1. SbB3Se6 [P-1]: r2SCAN+rVV10 volume per atom 27.1 A^3/atom
2. LaGaSiO [R3m]: r2SCAN+rVV10 volume per atom 20.1 A^3/atom